AgAl<sub>5</sub> (C2/m, monoclinic) | DFT-PBEsol | near-Fermi-level density of states (DOS, window half-width ≈ 0.2 eV): 0.382 states/eV per atom
TiNb<sub>2</sub>Ru (F-43m, cubic), at p = 9 GPa | DFT-r2SCAN | near-Fermi-level density of states (DOS, window half-width ≈ 0.2 eV): 0.907 states/eV per atom | average Fermi velocity: 4.638 10⁵ m/s